Computed values

[optB86b-vdW on r2SCAN geometries] niobium [Im-3m], Mn interstitial (Mn_i) (remark: not checked against measurements): solution energy of Mn relative to bulk Mn = 2.45 eV
[r2SCAN molecular dynamics] amorphous HfO2 with 6.7 OH per nm², then modified (added HCl: 6.7 per nm²), recoil ejection of H3O from the surface, outward-normal kick to the whole H3O, not covalently bound, O 0.41 Å below the topmost atom, 1.19 nm² surface cell at 0 K (remark: not checked against measurements; it's an ion on the surface but leaves neutral, so this includes moving an electron; may be off, as the trajectory didn't conserve energy well; a learned potential made the glass; the threshold for a recoil of one of its atoms alone could be quite different): threshold recoil energy for ejection of O as H2O = 3.35 eV